Calculated properties

- tetragonal Zn3P2 (001)/cubic BaSnO3 (100) heterojunction: r2SCAN+rVV10 with HSE06 band edges valence band offset ΔE_v (positive if lower in the substrate) 2.71 eV, conduction band offset ΔE_c (positive if lower in the substrate) 1.30 eV
- fcc Cu (110) on rhombohedral IrF3 (10-14), fit 2: r2SCAN+rVV10 with HSE06 band edges (remark: this method failed a lab check: a barrier's change between two metals on one substrate) electron Schottky barrier 2.35 eV, hole Schottky barrier 0.881 eV